Simulation summary

formula  symmetry  system  functional  remark  result  expt.
InNbO3  R-3  -  HSE06  -  calculated band gap 2.24 eV  -
Li2HgSiSe4  I-42m  -  r²SCAN  -  lattice thermal conductivity in its best direction at 300 K by the Boltzmann equation in r2SCAN 2.24 W/(m K)  -
murdochite-type Ni6MnO8  Fm-3m  -  r²SCAN+DMFT at 600 K with no U on the anions, paramagnetic, at long wavelengths  -  long-wave refractive index by DMFT 2.04  -
Sc5Si6  Cmmm  -  r²SCAN  -  product of λ and the phonons' mean square energy in r2SCAN, with any correction for spin-orbit coupling 228 meV²; logarithmic mean energy of the phonons that couple in r2SCAN, with any correction for spin-orbit coupling 26.3 meV  -
Ca3Ac2Ge4  P21/c  -  r²SCAN  -  net magnetic moment 0.00 μB per atom  -
LaPtAl3  I4mm  -  r²SCAN  -  net magnetic moment 0.00 μB per atom  -
Ca2Pd3  Immm  -  r²SCAN  -  density 6.34 g/cm³; energy above competing phases 7 meV/atom; cohesive energy 3.99 eV/atom; states at Fermi level 0.31 per eV per atom  -
KSi3As3  Pbam  -  HSE06  -  calculated band gap 2.02 eV  -
Rb3PdO2  Pnnm  -  HSE06  -  calculated least direct gap 1.89 eV  -
Li2(OH)I  Pnma  (210) facet  r²SCAN+rVV10  -  surface energy 0.30 J/m²  -
Cs2S3  Cmc21  -  at 0 K, r²SCAN+rVV10  -  largest clamped Pockels coefficient r 9.13 pm/V; largest clamped n³r 64.0 pm/V; clamped n³r over the permittivity along the field in the best direction 9.859 pm/V  -
terbium phosphate  I41/amd  -  r²SCAN  4f moments left out  net magnetic moment 0.00 μB per atom  -
MgCdTe2  P-4m2  (001) facet  r²SCAN+rVV10  -  surface energy 0.46 J/m²  -
Sc5GeTe4  I4/m  -  r²SCAN+rVV10  -  shear modulus 39 GPa; Young's modulus 99 GPa  -
NaBiGeTe3  P3m1  -  r²SCAN+rVV10  -  bulk modulus 36 GPa  -
Cu2HgSiTe3Se  Cm  (001) facet  r²SCAN  may be polar  surface energy 0.69 J/m²  -
Ag2TiTeO6  R3  -  r²SCAN+rVV10  -  bulk modulus 117 GPa  -
MgNiBr4  C2/m  carriers: electrons  HSE06 with spin-orbit coupling where it matters, at 300 K  without spin-orbit coupling  density-of-states mass of the electrons in HSE06 11.58 mₑ  -
NiFeNbO4F2  Pm  -  r²SCAN+U  -  shear modulus 71 GPa; Young's modulus 186 GPa  -
La4AuTe3  Cmmm  -  r²SCAN  -  density 7.04 g/cm³; energy above competing phases 15 meV/atom; cohesive energy 4.83 eV/atom; states at Fermi level 0.70 per eV per atom  -
Pd8InBi2  Immm  -  the Boltzmann equation for a metal (on r²SCAN's electron-phonon coupling, with PBEsol's spin-orbit correction)  -  mean free path of electrons at 300 K in r2SCAN, with any correction for spin-orbit coupling 10.5 nm; phonon-limited resistivity at 300 K 18.98 μΩ cm; resistivity at 300 K of a square wire 8 nm wide in r2SCAN, with any correction for spin-orbit coupling 24.5 μΩ cm; Drude lifetime of the electrons at 300 K in r2SCAN, with any correction for spin-orbit coupling 16.8 fs; ratio of the highest to the lowest resistivity by direction in r2SCAN, with any correction for spin-orbit coupling 2.57; phonon-limited resistivity at 300 K along the best direction in r2SCAN, with any correction for spin-orbit coupling 11.84 μΩ cm  -
cerussite (PbCO3)  Pnma  -  r²SCAN+rVV10  -  density 6.71 g/cm³; energy above competing phases -86 meV/atom; cohesive energy 5.38 eV/atom  density = 6.6 g/cm³ (cerussite, 298 K), cohesive energy = 2358.3 kJ/mol (standard enthalpy of atomisation at 298 K)
CdI2-type germanium disulfide  -  -  r²SCAN+rVV10  -  formation energy -0.29 eV per atom  GeS2 (phase not stated): formation enthalpy = -125.4 kJ/mol (298 K)
chromium(II) orthosilicate  Fddd  -  r²SCAN+rVV10  -  free path beyond which half of the heat is carried at 300 K by the Boltzmann equation in r2SCAN 55.0 nm; share of the heat-carrying phonons' scattering that is by four-phonon collisions at 300 K by the Boltzmann equation in r2SCAN 8.2 %  -
C40 tungsten disilicide  -  -  r²SCAN  -  calculated band gap 0.12 eV  WSi2 (hexagonal, P6222): band gap = 0.4 eV (film, resistivity vs temperature)
LiLa4GaO8  Cmmm  (100) facet  r²SCAN  -  surface energy 1.02 J/m²  -
BaBi3  Pm-3m  -  r²SCAN+rVV10  -  volume 33.4 Å³ per atom  -
Cs2Zn3SnP4  Cm  temperature: 300  HSE06  -  lattice thermal conductivity along c at 300 K by the Boltzmann equation in HSE06 1.65 W/(m K)  -
LiSn2Te3  Immm  -  r²SCAN+rVV10, for the best-conducting or the mean polarisation  above a zero of ε1 at 1.07 eV that is too damped to count  energy of the lowest plasmon for the best-conducting or the mean polarisation 15.30 eV  -
Ca6SnO8  Fm-3m  temperature: 300, carriers: electrons, doping: 19  AMSET in r²SCAN with spin-orbit coupling  -  mobility of electrons at 300 K by AMSET 103 cm²/(V s); Seebeck coefficient with 10¹⁹ electrons per cm³ at 300 K by AMSET -154 μV/K; peak power factor with electrons at 300 K by AMSET 3.5 μW/(cm K²)  -
Mg3ZnTe4  I-42m  -  HSE06  -  net magnetic moment 0.00 μB per atom  -
LiCu2Ge  Fm-3m  wavelength: 633, thickness: 10  GGA-PBEsol  -  least plasma energy over polarisations 7.66 eV; ratio of the second-greatest to the greatest of the three principal plasma energies 1; width of the clear window above the lowest plasmon 0.00 eV; reflectance at 633 nm 31 %; plasmonic quality −ε1/ε2 at 633 nm 0.42; lightness L* 61  -